DFT results

EAM (force field) run on Mo5 W1 (P2/m), uniaxial [100] strain of -0.5% finished: cell volume per atom = 15.7 Å³ per atom